First-principles data

Within transition-state theory on r2SCAN+rVV10, the reaction WF6 → WF5* + F* at a full inhibitor layer of acetic acid (bound by AcOH + OH* → C2H3O2* + H2O; 5.4 per nm²) on a-Al2O3 (7.2 OH/nm²) (at a gas pressure of 10 Pa, in a 1.11 nm² simulation cell) (remark: not checked against measurements; from a constrained structure, not a true saddle; one patch of a glass that a learned potential made; the reference layer relaxed to a lower form; the slab has a lower form; with estimated vibrations) is found to have a log10 of the pre-exponential factor for the reaction from the adsorbed state in s⁻¹ at 400 °C of 12.9 and a log10 of the first-order rate constant for reaction of the adsorbed species, in s⁻¹, at 400 °C of -0.8.

Within transition-state theory on r2SCAN+rVV10, the reaction MoCp2H2 → C10H11Mo* + H* (by C-H scission; MoCp2H2 = bis(cyclopentadienyl)dihydridomolybdenum) at a full inhibitor layer of butanethiol (bound by BuSH → C4H9* + S* + ½ H2; 2.7 per nm²) on bare W(110) (1.48 nm² cell, gas at 10 Pa) (remark: not checked against measurements; from a constrained structure, not a true saddle; the inhibitors move aside, over an unknown barrier; the top may be a constrained point on the way into the layer; with estimated vibrations) is found to have a log10 of the pre-exponential factor for the reaction from the adsorbed state in s⁻¹ at 250 °C of 12.1 and a log10 of the first-order rate constant for reaction of the adsorbed species, in s⁻¹, at 250 °C of 1.0.

The reaction Hf(NMe2)4 → Hf(NMe2)3* + NMe2* (Hf(NMe2)4 = tetrakis(dimethylamido)hafnium) at a full inhibitor layer of butanethiol (bound by BuSH → C4H9S* + ½ H2; 6.1 per nm²) on pristine Cu(111) (at a gas pressure of 10 Pa, in a 1.48 nm² simulation cell) was studied in transition-state theory on r2SCAN+rVV10 (remark: not checked against measurements; a surface atom is drawn up, over an unknown barrier; from a constrained structure, not a true saddle; its electronic state is in doubt; with estimated vibrations), where its log10 of the pre-exponential factor for the reaction from the adsorbed state in s⁻¹ at 250 °C equals 9.9 and its log10 of the first-order rate constant for reaction of the adsorbed species, in s⁻¹, at 250 °C equals -30.9.

The reaction Ru(chd)(CO)3 → Ru(chd)(CO)3* (between the inhibitors; Ru(chd)(CO)3 = tricarbonyl(1,3-cyclohexadiene)ruthenium) at a full inhibitor layer of bis(dimethylamino)dimethylsilane (bound by SiMe2(NMe2)2 → SiC6H17N2* + ½ H2; 1.9 per nm²) on bare Ru(0001) (1.57 nm² cell, gas at 10 Pa) was studied in transition-state theory on r2SCAN+rVV10 (remark: not checked against measurements; from a constrained structure, not a true saddle; the inhibitors move aside, over an unknown barrier; the top may be a constrained point on the way into the layer; with estimated vibrations), where its log10 of the pre-exponential factor for the reaction from the adsorbed state in s⁻¹ at 250 °C equals 12.1 and its log10 of the first-order rate constant for reaction of the adsorbed species, in s⁻¹, at 250 °C equals 2.5.

The reaction O-H* + Mo(PhEt)2 → O-Mo(PhEt)(PhEt·H)* (Mo(PhEt)2 = bis(ethylbenzene)molybdenum) at a full inhibitor layer of butylphosphonic acid (bound by BuPO3H2 + OH* → PC4H10O3* + H2O; 3.4 per nm²) on amorphous SiO2 with 4.1 OH per nm² (1.45 nm² cell, gas at 10 Pa) was studied in transition-state theory on r2SCAN+rVV10 (remark: not checked against measurements; a higher saddle may lie on the way; a spectator ligand has slipped on or left its metal; an unconfirmed saddle; one patch of a glass that a learned potential made; the slab has a lower form; with estimated vibrations), where its log10 of the pre-exponential factor for the reaction from the adsorbed state in s⁻¹ at 250 °C equals 12.7.

Within transition-state theory on r2SCAN+rVV10, the reaction HfCp2Me2 → Hf(C5H5)2Me* + Me* (with one of the surface's OH pulled off it and onto the Hf in the product's settled form, so that the unit has no bond to the surface; HfCp2Me2 = bis(cyclopentadienyl)dimethylhafnium) on Cu2O(100) with 5.6 bridging OH/nm² (model of native copper oxide) (at a gas pressure of 10 Pa, in a 1.43 nm² simulation cell) (remark: this method missed its lab check on sticking probabilities; with estimated vibrations) is found to have a log10 of the pre-exponential factor for the reaction from the adsorbed state in s⁻¹ at 250 °C of 11.1 and a log10 of the first-order rate constant for reaction of the adsorbed species, in s⁻¹, at 250 °C of 3.4.

Within transition-state theory on r2SCAN+rVV10, the reaction Hf(NMe2)4 → C8H23HfN4* + H* (by C-H scission; Hf(NMe2)4 = tetrakis(dimethylamido)hafnium) at a full inhibitor layer of aniline (bound by aniline + OH* → C6H6N* + H2O; 3.8 per nm²), less one molecule per cell, on disordered RuO2 layer on Ru(0001), with 3.8 OH per nm² (a model of ruthenium's native oxide) (1.57 nm² cell, gas at 10 Pa) (remark: not checked against measurements; its electronic state is in doubt; one patch of a glass that a learned potential made; with estimated vibrations) is found to have a log10 of the pre-exponential factor for the reaction from the adsorbed state in s⁻¹ at 250 °C of 10.0 and a log10 of the first-order rate constant for reaction of the adsorbed species, in s⁻¹, at 250 °C of 3.3.

Within transition-state theory on r2SCAN+rVV10, the reaction O-H* + HfCp2Me2 → O-Hf(C5H5)Me2* + CpH (HfCp2Me2 = bis(cyclopentadienyl)dimethylhafnium) at a full inhibitor layer of trimethoxy(propyl)silane (bound by Si(nPr)(OMe)3 + H* → SiC5H13O2* + CH4O; 2.5 per nm²), less one molecule per cell, on amorphous HfO2 with 6.7 OH per nm² (1.19 nm² cell, gas at 10 Pa) (remark: not checked against measurements; from a constrained structure, not a true saddle; one patch of a glass that a learned potential made; with estimated vibrations) is found to have a log10 of the pre-exponential factor for the reaction from the adsorbed state in s⁻¹ at 250 °C of 11.3 and a log10 of the first-order rate constant for reaction of the adsorbed species, in s⁻¹, at 250 °C of -16.4.

Within transition-state theory on r2SCAN+rVV10, the reaction [C4H7O]* + HfCl4 → Cl* + [C4H7O]HfCl3* at a full inhibitor layer of butanal (bound by butanal → C4H7O* + ½ H2; 5.9 per nm²) on pristine Mo(110) (at a gas pressure of 10 Pa, in a 1.54 nm² simulation cell) (remark: not checked against measurements; a higher saddle may lie on the way; an unconfirmed saddle; with estimated vibrations) is found to have a log10 of the pre-exponential factor for the reaction from the adsorbed state in s⁻¹ at 250 °C of 12.5 and a log10 of the first-order rate constant for reaction of the adsorbed species, in s⁻¹, at 250 °C of -4.8.

The reaction N-H* + MoO2Cl2 → N-MoO2Cl* + HCl at a full inhibitor layer of pivalic acid (bound by tBuCOOH + NH2* → C5H9O2* + NH3; 3.4 per nm²) on amorphous Si3N4 with surface densities of 4.3 NH2 and 4.3 NH per nm² (at a gas pressure of 10 Pa, in a 1.16 nm² simulation cell) was studied in transition-state theory on r2SCAN+rVV10 (remark: not checked against measurements; from a constrained structure, not a true saddle; its edge-sharing tetrahedra may be unusually reactive; one patch of a glass that a learned potential made; the slab has a lower form; with estimated vibrations), where its log10 of the pre-exponential factor for the reaction from the adsorbed state in s⁻¹ at 400 °C equals 12.4 and its log10 of the first-order rate constant for reaction of the adsorbed species, in s⁻¹, at 400 °C equals -12.3.

Within transition-state theory on r2SCAN+rVV10, the reaction MoCl5 → MoCl4* + Cl* at a full inhibitor layer of aniline (bound by aniline + OH* → C6H6N* + H2O; 3.9 per nm²) on a-Ta2O5 (4.7 OH/nm²) (at a gas pressure of 10 Pa, in a 1.27 nm² simulation cell) (remark: not checked against measurements; from a constrained structure, not a true saddle; its electronic state is in doubt; one patch of a glass that a learned potential made; the adsorbed precursor is ionized, so this holds only at about one per cell; the constraint may raise the top; the slab has a lower form; with estimated vibrations) is found to have a log10 of the pre-exponential factor for the reaction from the adsorbed state in s⁻¹ at 400 °C of 13.0 and a log10 of the first-order rate constant for reaction of the adsorbed species, in s⁻¹, at 400 °C of -3.3.

The reaction [C4H9S]* + Hf(NMe2)4 → NMe2* + [C4H9S]Hf(NMe2)3 (Hf(NMe2)4 = tetrakis(dimethylamido)hafnium) at a full inhibitor layer of butanethiol (bound by BuSH → C4H9S* + ½ H2; 5.6 per nm²) on clean TiN(100) surface (at a gas pressure of 10 Pa, in a 1.78 nm² simulation cell) was studied in transition-state theory on r2SCAN+rVV10 (remark: not checked against measurements; from a constrained structure, not a true saddle; its electronic state is in doubt; the reference layer relaxed to a lower form; with estimated vibrations), where its log10 of the pre-exponential factor for the reaction from the adsorbed state in s⁻¹ at 250 °C equals 7.8 and its log10 of the first-order rate constant for reaction of the adsorbed species, in s⁻¹, at 250 °C equals -55.3.

Within transition-state theory on r2SCAN+rVV10, the reaction Si-H* + MoCp2H2 → Si-MoH(C5H5)2* + H2 (MoCp2H2 = bis(cyclopentadienyl)dihydridomolybdenum) on Si(100)-(2×1), with one H on each dimer atom (1.18 nm² cell, gas at 10 Pa) (remark: this method missed its lab check on sticking probabilities; with estimated vibrations) is found to have a log10 of the pre-exponential factor for the reaction from the adsorbed state in s⁻¹ at 250 °C of 12.3 and a log10 of the first-order rate constant for reaction of the adsorbed species, in s⁻¹, at 250 °C of -3.1.

The reaction [C4H9O3P]H* + MoO2Cl2 → [C4H9O3P]MoO2Cl* + HCl at a full inhibitor layer of butylphosphonic acid (bound by BuPO3H2 + OH* → PC4H10O3* + H2O; 3.4 per nm²), less one molecule per cell, on OH-terminated a-MoO3 (4.1 OH/nm²) as a model for molybdenum native oxide (at a gas pressure of 10 Pa, in a 1.46 nm² simulation cell) was studied in transition-state theory on r2SCAN+rVV10 (remark: not checked against measurements; a structure isn't fully relaxed; from a constrained structure, not a true saddle; one patch of a glass that a learned potential made; the reference layer relaxed to a lower form; with estimated vibrations), where its log10 of the pre-exponential factor for the reaction from the adsorbed state in s⁻¹ at 400 °C equals 13.2 and its log10 of the first-order rate constant for reaction of the adsorbed species, in s⁻¹, at 400 °C equals 8.3.

Within transition-state theory on r2SCAN+rVV10, the reaction MoO2Cl2 → MoOCl2* + O* at a full inhibitor layer of (dimethylamino)trimethylsilane (bound by SiMe3(NMe2) → SiC5H14N* + ½ H2; 2.0 per nm²) on bare Co(0001) (1.47 nm² cell, gas at 10 Pa) (remark: not checked against measurements; its electronic state is in doubt; with estimated vibrations) is found to have a log10 of the pre-exponential factor for the reaction from the adsorbed state in s⁻¹ at 400 °C of 13.2 and a log10 of the first-order rate constant for reaction of the adsorbed species, in s⁻¹, at 400 °C of 5.9.

Within transition-state theory on r2SCAN+rVV10, the reaction SiMe3(NMe2) → SiMe3* + NMe2* (with further changes of bonds; SiMe3(NMe2) = (dimethylamino)trimethylsilane) on hydroxylated hexagonal La2O3(0001), with 10.0 OH per nm² (1.20 nm² cell, gas at 10 Pa) (remark: this method missed its lab check on sticking probabilities; the slab has a lower form; the surface has many forms, and lower ones may exist; with estimated vibrations) is found to have a log10 of the pre-exponential factor for the reaction from the adsorbed state in s⁻¹ at 250 °C of 10.6 and a log10 of the first-order rate constant for reaction of the adsorbed species, in s⁻¹, at 250 °C of 0.7.